DFT results

compound  symmetry  case  functional  remark  highest-frequency Γ mode without LO–TO splitting [cm^-1]
cubic Ga3AlSb4  P-43m  pressurized to 8 GPa  DFT (PBEsol)  without LO-TO splitting  363
rhombohedral SnGe6C  R3m  -  DFT (PBEsol)  without LO-TO splitting  597
hexagonal ScHBr2  P6_3/mmc  -  vdW-DF-C09  without LO-TO splitting  1114
Ge2Si3C3  P3m1  -  hybrid DFT (HSE06)  without LO-TO splitting  829
orthorhombic Hf3NbC2N2  Cmmm  -  DFT (PBEsol)  without LO-TO splitting  686
SrAlGaB2O7  R3  +1.5% biaxial strain in the (0001) plane  MACE-MPA-0 (machine-learned potential)  without LO-TO splitting  1212
monoclinic Li2GeO3  Cc  -  DFT (PBEsol)  without LO-TO splitting  774
hexagonal TiNbAl  P6_3/mmc  -  DFT (PBEsol)  without LO-TO splitting  361
rhombohedral Al2PAs  R3m  -  GFN1-xTB (tight binding)  without LO-TO splitting  393
cubic TiIr7  Fm-3m  -  PET-OMat-S (machine-learned potential)  without LO-TO splitting  204
Al2InP3  P6322  -1.2% biaxial strain in the (10-10) plane  hybrid DFT (HSE06)  without LO-TO splitting  377
trigonal RbAu3Te2  P-3m1  -  DFT (PBEsol)  without LO-TO splitting  207
AgInCl4  I-4  at 3 GPa  DFT-LDA  without LO-TO splitting  326
rhombohedral Sc2In2AlN5  R-3m  -  DFT (r2SCAN)  without LO-TO splitting  681
orthorhombic Zr2Ni2Sn  Cmmm  -  DFT (r2SCAN)  without LO-TO splitting  251
rhombohedral TiAlO3  R-3  fixed TiRuO3 cell  DFT (r2SCAN)  without LO-TO splitting  631
hexagonal YSeF  P6_3/mmc  -  DFT (r2SCAN)  without LO-TO splitting  341
orthorhombic SrZn2O3  Immm  -  MACE-MPA-0+D3(BJ) (machine-learned potential)  without LO-TO splitting  539
cubic CdCoNiPb  F-43m  fixed CdRhNiPb cell  DFT (r2SCAN)  without LO-TO splitting  155
LiNbO3-type ZnSnO3  R3c  +2.25% uniaxial strain along [0001]  DFT (r2SCAN)  without LO-TO splitting  691
Sr2PbS4  P21/m  -  PET-MAD-S 1.6 (machine-learned potential)  without LO-TO splitting  352
hexagonal Mg3CuAl3Ge2  P-62m  -  DFT (PBEsol)  without LO-TO splitting  327
tetragonal Ba3Lu2O7  I4/mmm  biaxially strained by -1% in the (110) plane  DFT (PBEsol)  without LO-TO splitting  565
hexagonal AuCoSe2  P6_3/mmc  fixed AuCoS2 cell  DFT (r2SCAN)  without LO-TO splitting  398